| Compound | Space group | Theory | Enthalpy of formation [eV/atom] | observed |
|---|---|---|---|---|
| Na4FeO4 | P-1 | r2SCAN+U | -1.61 | - |
| TaRu2Zn | Fm-3m | DFT-r2SCAN | -0.40 | - |
| SnS2 | Fdd2 | DFT-r2SCAN | -0.41 | SnS2 (P-3m1): formation enthalpy -153.5 kJ/mol (298 K) |
| CuGaTeS | Cc | r2SCANh | -0.54 | - |
| vanadium iron phosphide (VFeP) | Pnma | DFT-r2SCAN | -0.71 | - |
| Li2Sr3Nb4O13 | I4/mmm | r2SCAN+rVV10 | -3.06 | - |
| Y2SiTe | R-3m | r2SCAN+rVV10 | -1.31 | - |
| MnIn2F6 | Imma | r2SCAN+rVV10 | -2.59 | - |